Simulation summary

(0001)-oriented AlN with three-quarters of a monolayer of fluorine atoms, referenced to the topmost aluminum layer, surface F atom (bonded to Al; 0.1 Å below the adsorbate-free surface's top heavy atom; one of 4 alike) beside intact adsorbed BCl3, adsorbate coverage of 1.00 per nm² by r2SCAN+rVV10 (remark: the slab has an unscreened polarization field; a bond of the surface opens) -> bond length F-Al 1.65 Å